DFT results

* Au2 Sn3 Sr3 [Cmcm], 197Au Mössbauer spectrum: DFT-r2SCAN quadrupole splitting (Au) 2.02 mm/s, field gradient Vzz (Au) 18.8 ×10²¹ V/m², field gradient's asymmetry (Au) 0.26
* As1 Ni1 O6 Sr2 [Fm-3m]: DFT-r2SCAN Curie Weiss temperature -72 K
* O6 Rh2 W1 [P42/mnm]: HSE06 + spin-orbit coupling undoped Seebeck coefficient (a, 600 K) -640 μV/K, undoped Seebeck coefficient (c, 600 K) -425 μV/K
* L21 Rh2MnSi: DFT-r2SCAN bulk modulus 228 GPa
* LiMn3(HSeO3)6(SeO3)2 [R-3], at 300 K: r2SCAN+U frequency below which heat is carried (90%) 174 cm-1
* LaCoPO (lanthanum cobalt phosphide oxide) [P4/nmm]: r2SCAN + spin-orbit coupling orbital moments (spins along c, Co) 0.015 μB
* Mn2 Ni1 Pd6 [Fmmm]: r2SCAN + spin-orbit coupling orbital moments (spins along a, Mn) 0.016 μB, orbital moments (spins along b, Mn) 0.015 μB
* LiH2C5O4 [P-1], at 300 K: DFT-r2SCAN lattice thermal conductivity (a) 1.6 W/(m K), lattice thermal conductivity (b) 2.7 W/(m K), lattice thermal conductivity (c) 1.4 W/(m K)
* K1 O2 Pd1 Rb2 [Pnnm]: r2SCAN+rVV10 mean Bader charge (Rb) 0.77 e, mean Bader charge (K) 0.82 e, mean Bader charge (Pd) 0.05 e, mean Bader charge (O) -1.20 e
* TiNbMnFe [P4mm]: r2SCAN + spin-orbit coupling orbital moments (spins along c, Fe) 0.022 μB
* K2TeO3 [P-3], Nb on Te's site: r2SCAN with HSE06 band edges classical barrier to nonradiative capture (hole capture at charge 0) 0.10 eV
* O15 Sr5 Ta4 [P-3c1], electrons: r2SCAN + spin-orbit coupling Seebeck coefficient at 900 K (doping 1e+18 per cm³) -727 μV/K, Seebeck coefficient at 900 K (doping 1e+19 per cm³) -529 μV/K, Seebeck coefficient at 900 K (doping 1e+20 per cm³) -335 μV/K, Seebeck coefficient at 900 K (doping 1e+21 per cm³) -169 μV/K